In₂Nb₃S₆ (No. 155) was studied in r2SCAN+rVV10, where its mean atomic volume equals 22 A^3/atom.
Within DFT (r2SCAN), Sc₄AsO₂ (No. 66) is found to have a mean atomic volume of 18 A^3/atom.
Tl3In3SnI8 (R-3m) was studied in r2SCAN+rVV10, where its mean atomic volume equals 44 A^3/atom.
Within DFT (r2SCAN), Ca3Pt8Ge (R3m) is found to have a mean atomic volume of 19 A^3/atom.
Bi₂NiTiO₆ (No. 146) was studied in r2SCAN+U, where its mean atomic volume equals 12 A^3/atom.
Within DFT (r2SCAN), Sr3EuN2Cl2 (Cm) is found to have a mean atomic volume of 23 A^3/atom.
SrCu₃Ge (No. 129) was studied in DFT (r2SCAN), where its mean atomic volume equals 18 A^3/atom.
KCuP2S5 (P21/c) was studied in DFT (r2SCAN), where its mean atomic volume equals 23 A^3/atom.
Ni₄CuAl₅ (No. 123) was studied in DFT (r2SCAN), where its mean atomic volume equals 12 A^3/atom.
Within DFT (r2SCAN), Mn₃Pd₆Zn (No. 2) is found to have a mean atomic volume of 15 A^3/atom.
La(SeO₃)₂ (No. 15) was studied in DFT (r2SCAN), where its mean atomic volume equals 15 A^3/atom.
Within r2SCAN+rVV10, C₉H₁₂N₂O₅ (No. 4) is found to have a mean atomic volume of 8 A^3/atom.